DFT results

Within r2SCAN+U, TlCu(SeO4)(OH) (space group P21/m) is found to have an energy above hull of 0.0 meV/atom, a density of 5.76 g/cm³ and a formation energy with spin-orbit coupling of -0.928 eV/atom.

Cs(NH3)OH (space group #14) was studied in r2SCAN+rVV10, where its energy above hull equals 0.0 meV/atom, its cohesive energy equals 3.40 eV/atom and its density equals 3.52 g/cm³.